- the reaction Al(CH3)3* → Al(CH3)2* + CH3* on Al-terminated Al3Ti(110): rev-vdW-DF2 (remark: this method puts whole depositions too far uphill) reaction energy with each species adsorbed separately -0.08 eV
- surface reaction BN(CH3)2_ads → N(CH3)2_ads + B_ads on single-crystal W(110): r2SCAN+rVV10//rev-vdW-DF2 (remark: not checked against measurements) reaction energy with each species adsorbed separately 0.35 eV
- MoO2F* → MoO2* + F* on Mo(110) precovered with 10.7 O/nm², supercell area of 1.12 nm²: RPBE//rev-vdW-DF2 (remark: this method puts whole depositions too far uphill; the layer rearranges into a higher form than its reference, and a lower one may exist; the layer has a lower arrangement that the search missed) reaction energy with each species adsorbed separately 1.03 eV
- loss of one H atom from adsorbed RhHCl2 to the Al/Rh-terminated RhAl(110) surface, leaving RhCl2* and H*: RPBE//rev-vdW-DF2 (remark: this method puts whole depositions too far uphill) reaction energy with each species adsorbed separately -0.39 eV
- OH-terminated amorphous SiO2 (4.1 OH nm⁻²), reaction O-[C3H9Si]* + Ru(EtCp)2 → O-Ru(EtCp)* + [C3H9Si]EtCp (Ru(EtCp)2 = bis(ethylcyclopentadienyl)ruthenium) at a full inhibitor layer of hexamethyldisilazane (bound by SiMe3(NHSiMe3) + H* → SiC3H9* + SiC3H11N; 2.8 per nm²), less one molecule per cell,, surface cell area 1.45 nm²: r2SCAN+rVV10 (remark: not checked against measurements; one patch of a glass that a learned potential made; the slab has a lower form) ΔE, separated reactants → adsorbed products 2.67 eV
- bond cleavage in MoBr2* yielding MoBr* and Br* on the Mo/N-terminated (001) facet of β-phase Mo2N: optB88-vdW//rev-vdW-DF2 (remark: this method puts whole depositions too far uphill) reaction energy with each species adsorbed separately 0.15 eV
- OH-terminated amorphous Ta2O5 (4.7 OH nm⁻²), reaction O-H* + Ru(EtCp)2 → O-Ru(EtCp)* + EtCpH (Ru(EtCp)2 = bis(ethylcyclopentadienyl)ruthenium) at a full inhibitor layer of ethanol (bound by EtOH + OH* → C2H5O* + H2O; 4.7 per nm²), less one molecule per cell,, surface cell area 1.27 nm²: ωB97M-V//r2SCAN+rVV10 (remark: not checked against measurements; one patch of a glass that a learned potential made; the slab has a lower form) ΔE, separated reactants → adsorbed products 0.58 eV, reaction energy from the separated reactants to the separated products 1.23 eV
- reaction Al(N(CH3)2)2(acac)* → Al(N(CH3)2)(acac)* + N(CH3)2* on Al-terminated θ-CuAl2(001), acac: acetylacetonate: rev-vdW-DF2 (remark: this method puts whole depositions too far uphill) reaction energy with each species adsorbed separately -0.06 eV
- amorphous Si3N4, surface groups: 4.3 NH2/nm² + 4.3 NH/nm², reaction N-H* + Mo(NtBu)2(NMe2)2 → N-Mo(NtBu)2(NMe2)* + HNMe2 (Mo(NtBu)2(NMe2)2 = bis(tert-butylimido)bis(dimethylamido)molybdenum) at a full inhibitor layer of acetic acid (bound by AcOH + NH2* → C2H3O2* + NH3; 4.3 per nm²), surface cell area 1.16 nm²: rev-vdW-DF2//r2SCAN+rVV10 (remark: not checked against measurements; its edge-sharing tetrahedra may be unusually reactive; one patch of a glass that a learned potential made; the slab has a lower form) ΔE, separated reactants → adsorbed products 1.35 eV, reaction energy from the separated reactants to the separated products 0.56 eV
- reaction NH3* + O* → NH2* + OH* on the Co(0001) surface: optB88-vdW//rev-vdW-DF2 (remark: not checked against measurements) reaction energy with each species adsorbed separately 0.25 eV
- reaction CH3NC(CH2)NCH2* + O* → CH3NC(CH2)NCH* + OH* on the Ru(10-11) surface: optB88-vdW//rev-vdW-DF2 (remark: not checked against measurements) reaction energy with each species adsorbed separately 0.37 eV
- surface reaction CH2CHC_ads → CHCHC_ads + H_ads on NiSi(111), Ni/Si termination: r2SCAN+rVV10//rev-vdW-DF2 (remark: not checked against measurements) reaction energy with each species adsorbed separately -0.26 eV